First-principles data

As dangling bond backed by one As atom, one Ga atom and one In atom near the Al$_2$O$_3$ interface with the As-terminated (001) face of In$_{0.5}$Ga$_{0.5}$As, 1.3 Å into the In0.5Ga0.5As from interface 2, the lower As-terminated (001) face of In0.5Ga0.5As against Al2O3 by HSE06 (remark: one site in one model; the defect moves or rebonds away from this site) -> net spin moment (charge state +1) 0.00 μB, length of the As atom's shortest bond, to As (charge state +1) 2.485 Å, intrinsic atomic orbital (IAO) charge of the As atom (charge state +1) 0.09 e
O-deficient site (V_O) with 2 H added, close to the a-Al$_2$O$_3$/a-InGaZn$_4$O$_7$ interface, 0.2 Å into the amorphous Al2O3 from interface 1 by HSE06 (remark: one site in one model) -> net spin moment (charge state +1) 1 μB, largest Hirshfeld spin of one atom, on H (charge state +1) 0.28 μB
O vacancy with 2 N in place of 2 O beside it near the interface of amorphous HfO$_2$ on amorphous In$_2$O$_3$, 2.4 Å into the amorphous In2O3 from interface 1 by HSE06 (remark: one site in one model) -> net spin moment (charge state +3) 1 μB, largest Hirshfeld spin of one atom, on N (charge state +3) 0.49 μB
adsorbed Au atom (Au_ad) on free-standing monolayer 1T-SnS$_2$ by HSE06 (remark: such sites, shapes and spins missed their lab check) -> net spin moment (charge -1) 0.0 μB, distance from the Au atom to its nearest neighbour, S (charge -1) 2.31 Å, height of the Au atom above the sheet's outer atomic plane (charge -1) 0.58 Å, Bader charge of the Au atom (charge -1) 0.07 e
an N dangling bond (backed by two Si and one Ga) near the interface of Si3N4 on the polar faces of GaN, 1.1 Å into the amorphous Si3N4 from interface 1, the Ga face, (0001), of GaN against Si3N4 by HSE06 (remark: one site in one model) -> net spin moment (charge state -1) 0.00 μB, length of the N atom's shortest bond, to Si (charge state -1) 1.729 Å, intrinsic atomic orbital (IAO) charge of the N atom (charge state -1) -1.08 e
Si dangling bond (backed by two N and one O) with added O near the interface of SiO2 on Si3N4, 0.7 Å into the amorphous Si3N4 from interface 2 by HSE06 (remark: one site in one model) -> net spin moment (charge state 0) 1 μB, length of the O atom's shortest bond, to Si (charge state 0) 1.631 Å, intrinsic atomic orbital (IAO) charge of the O atom (charge state 0) -0.52 e, largest Hirshfeld spin of one atom, on O (charge state 0) 0.79 μB
O-deficient site (V_O) with 2 F added, close to the a-HfO$_2$/a-InGaZnO$_4$ interface, 0.8 Å into the amorphous InGaZnO4 from interface 1 by HSE06 (remark: one site in one model) -> net spin moment (charge state 0) 0.00 μB
Ge dangling bond (backed by two Ge and one O) with P in place of the Ge near the interface of SiO2 on Ge(001), 0.6 Å into the Ge from interface 1 by HSE06 (remark: one site in one model) -> net spin moment (charge state +2) 0.00 μB, length of the P atom's shortest bond, to O (charge state +2) 1.61 Å, intrinsic atomic orbital (IAO) charge of the P atom (charge state +2) 1.11 e
free-standing 2H-MoTe$_2$ monolayer with I at the Te site by HSE06 (remark: such sites, shapes and spins missed their lab check) -> net spin moment (charge +1) 0.0 μB, distance from the I atom to its nearest neighbour, Mo (charge +1) 2.72 Å, Bader charge of the I atom (charge +1) -0.29 e, distance from the I atom to its nearest neighbour, Mo (charge 0) 2.74 Å, Bader charge of the I atom (charge 0) -0.32 e, distance from the I atom to its nearest neighbour, Mo (charge -1) 2.78 Å
O-deficient site (V_O) with 2 F added, close to the a-HfO$_2$/a-InGa$_3$Zn$_2$O$_8$ interface, 6.3 Å into the amorphous InGa3Zn2O8 from interface 1 by HSE06 (remark: one site in one model) -> net spin moment (charge state 0) 0.00 μB
N-vacancy defect near the interface between Al$_2$O$_3$ and Al$_{0.25}$Ga$_{0.75}$N(0001), 1.5 Å into the Al0.25Ga0.75N from interface 1, the Ga face, (0001), of Al0.25Ga0.75N against Al2O3, at a site bonded to 1 Al + 3 Ga by HSE06 (remark: one site in one model; the defect moves or rebonds away from this site) -> net spin moment (charge state +3) 0.00 μB, shortest distance across the vacancy, Ga-Ga (charge state +3) 2.93 Å
O vacancy in the near-interface region of SiO$_2$ on polar-face GaN, 2.7 Å into the amorphous SiO2 from interface 2, the N face, (000-1), of GaN against SiO2, at a site bonded to 2 Si by HSE06 (remark: one site in one model) -> net spin moment (charge state +2) 0.00 μB, shortest distance across the vacancy, Si-Si (charge state +2) 4.54 Å
a Si vacancy near the interface of SiO2 on 4H-SiC(11-20), 2.2 Å into the 4H-SiC from interface 2, at a site bonded to 4 C by HSE06 (remark: one site in one model; the defect moves or rebonds away from this site) -> net spin moment (charge state -2) 0.00 μB, shortest distance across the vacancy, C-C (charge state -2) 1.61 Å
O-deficient site (V_O) with added N close to the a-Al$_2$O$_3$/a-InGaZnO$_4$ interface, 2.4 Å into the amorphous InGaZnO4 from interface 1 by HSE06 (remark: one site in one model; its depth differs with its charge) -> net spin moment (charge state +3) 2 μB, length of the N atom's shortest bond, to O (charge state +3) 1.238 Å, intrinsic atomic orbital (IAO) charge of the N atom (charge state +3) -0.26 e, largest Hirshfeld spin of one atom, on N (charge state +3) 1.10 μB
CH3 on Se's site in free-standing monolayer 2H-WSe2 by HSE06 (remark: the same atoms are lower as another defect; such sites, shapes and spins missed their lab check) -> net spin moment (charge +1) 0.0 μB, net spin moment (charge 0) 1 μB, net spin moment (charge -1) 0.0 μB
O vacancy near the interface of the (001) face of monoclinic HfO$_2$ on amorphous SiO$_2$, 6.2 Å into the amorphous SiO2 from interface 1, at a site bonded to 2 Si by HSE06 (remark: one site in one model) -> net spin moment (charge state +1) 1 μB, shortest distance across the vacancy, Si-Si (charge state +1) 2.69 Å, largest Hirshfeld spin of one atom, on Si (charge state +1) 0.30 μB
O-vacancy center (2 adjacent O exchanged for 2 N) near the interface in model 2 of the all-amorphous SiO$_2$-on-InGaZnO$_4$ heterostructure, 2.3 Å into the amorphous InGaZnO4 from interface 1 by HSE06 (remark: one site in one model; the defect moves or rebonds away from this site) -> net spin moment (charge state +1) 1 μB, largest Hirshfeld spin of one atom, on N (charge state +1) 0.81 μB
O vacancy in the vicinity of the a-InGa$_3$Zn$_2$O$_8$/a-Al$_2$O$_3$ interface, 3.1 Å into the amorphous Al2O3 from interface 2, at a site bonded to 3 Al by HSE06 (remark: one site in one model) -> net spin moment (charge state +2) 0.00 μB, shortest distance across the vacancy, Al-Al (charge state +2) 2.97 Å
Si dangling bond back-bonded to two Si and one O near the HfO$_2$/Si(001) interface, 0.5 Å into the Si from interface 1, the upper (001) face of Si against HfO2 by HSE06 (remark: one site in one model) -> net spin moment (charge state 0) 1 μB, length of the Si atom's shortest bond, to O (charge state 0) 1.667 Å, intrinsic atomic orbital (IAO) charge of the Si atom (charge state 0) 0.51 e, largest Hirshfeld spin of one atom, on Si (charge state 0) 0.56 μB
B/SiO$_2$ (one atom on a pristine free-standing hexagonal bilayer), at its deepest site by RPBE-D3(0) on r²SCAN+rVV10 geometries -> net spin moment 1 μB
one H atom on free-standing graphene with a single C vacancy, where it lands by HSE06-D3(BJ) on r²SCAN+rVV10 geometries -> net spin moment 1 μB
Si_Ga point defect in suspended monolayer GaS by HSE06 (remark: such sites, shapes and spins missed their lab check) -> net spin moment (charge +1) 0.0 μB, distance from the Si atom to its nearest neighbour, S (charge +1) 2.18 Å, Bader charge of the Si atom (charge +1) 1.76 e, net spin moment (charge 0) 1 μB, distance from the Si atom to its nearest neighbour, S (charge 0) 2.21 Å, Bader charge of the Si atom (charge 0) 1.41 e
V_N near the Al$_{0.25}$Ga$_{0.75}$N/GaN(0001) interface, with the Al$_{0.25}$Ga$_{0.75}$N pseudomorphic, 6.2 Å into the GaN from interface 2, the N face, (000-1), of GaN against Al0.25Ga0.75N, at a site bonded to 4 Ga by HSE06 (remark: one site in one model) -> net spin moment (charge state +3) 0.00 μB, shortest distance across the vacancy, Ga-Ga (charge state +3) 3.88 Å
interstitial H near the interface of Al2O3 on 4H-SiC(0001), 4.9 Å into the amorphous Al2O3 from interface 1, the Si face, (0001), of 4H-SiC against Al2O3, bonded to 1 O at charge +1, bonded to 2 Al at charge -1 by HSE06 (remark: one site in one model) -> net spin moment (charge state +1) 0.00 μB, length of the H atom's shortest bond, to O (charge state +1) 0.965 Å, intrinsic atomic orbital (IAO) charge of the H atom (charge state +1) 0.38 e